We ran DFT-r2SCAN on tetragonal CuBe2BS4 (I-42m) and found that its formation energy is -0.8 eV/atom.
When orthorhombic ScPtAl (001) (Pnma) is calculated with DFT-r2SCAN, the surface energy is 1.7 J/m2.
When rhombohedral Bi12Ir15Sb5S16 (R3) is calculated with r2SCAN+rVV10, the formation energy is -0.4 eV/atom.
When hexagonal Na6BeO4 (P63mc) is calculated with DFT-r2SCAN, the density is 2.75 g/cm³, the energy above competing phases is 26 meV/atom and the cohesive energy is 3.63 eV/atom.